At the r2SCAN meta-GGA level, F_i diffusion in MoN (Pnma, No. 62) (at the highest saddle for diffusion along [010], F next to 2 Mo and 2 N) shows a d_min(F-Mo) of 1.90 Å, a d_min(F-N) of 2.07 Å, a distance from F to the nearest ideal N lattice site of 1.55 Å and a F jump distance of 1.80 Å.
At the r2SCAN meta-GGA level, F_i diffusion in MoC (P-6m2, No. 187) (on the way F takes a site of C and pushes that atom out, at the highest saddle for diffusion in three dimensions, F next to 4 Mo and 3 C, host C displaced off the lattice sites) shows a d_min(F-Mo) of 1.92 Å, a d_min(F-C) of 2.13 Å, a F–vacancy distance (vacancy on the nearest ideal C site) of 1.34 Å and a F jump distance of 2.07 Å.